DFT results

Task: estimate the r²SCAN+rVV10//rev-vdW-DF2 result for the reaction CH3C(CH)OH* → CH3C(CH)O* + H* on Al/Cu-terminated η2-CuAl(001) (axes b < c < a) (remark: not checked against measurements).
Answer: ΔE_r (each adsorbed species calculated separately) -0.87 eV

Q: What does LAK on r²SCAN geometries give for an In atom (neighbours O at 2.12, 2.16, 2.24 and 2.42 Å; nearest metal Zn at 3.14 Å; 2.63 Å from the defect) with the most spin in its sphere at an O vacancy holding one H (charge 0; as H on metal; the missing O was bonded to 1 In, 1 Ga and 1 Zn; nearest metals Ga at 1.7 Å, Zn at 2.2 Å, In at 2.6 Å, Zn at 3.1 Å and Zn at 3.5 Å) in low-density a-InGaZnO4 model with ρ = 5.53 g·cm⁻³ (remark: not checked against measurements; a learned potential made the glass; the isotropic part lacks core polarization; this form is never the stable one in HSE06)?
A: The isotropic part of the ¹¹⁵In hyperfine tensor is 6772 MHz, the smallest-magnitude principal value of the ¹¹⁵In hyperfine tensor is 6674 MHz, the principal value of A(¹¹⁵In) with the second-largest magnitude is 6684 MHz and the ¹¹⁵In HFCC (largest-magnitude principal component) is 6957 MHz.